crystal & space group & system & theory & WF [eV] \\
\hline
Hf$_{2}$IrO$_{8}$Ti(010) & Cmm2 & 10.1 Å film & DFT (PBEsol) & 5.6 \\
CuMgPd$_{2}$(110) & Fm$\bar{3}$m & 6.4 Å film & r2SCAN meta-GGA & 4.4 \\
Au$_{2}$RhSc(100) & I$\bar{4}$m2 & 4.0 Å film & DFT (PBEsol) & 4.3 \\
Al$_{4}$Cu(110) & I4/mmm & 8.0 Å film & DFT-LDA & 4.6 \\
InPd$_{4}$Sb$_{3}$(100) & Imm2 & 8.1 Å film & DFT-LDA & 4.7 \\
Nb2MoZn & P4/mmm & (110) surface, 6.9 Å film & DFT (PBEsol) & 4.7 \\
AlCMo$_{2}$(11$\bar{2}$0) & R3m & 6.0 Å film & r2SCAN+SOC & 3.9 \\
AlCNbZr(11$\bar{2}$0) & P$\bar{6}$m2 & 7.9 Å film & HSE06 hybrid DFT & 3.2 \\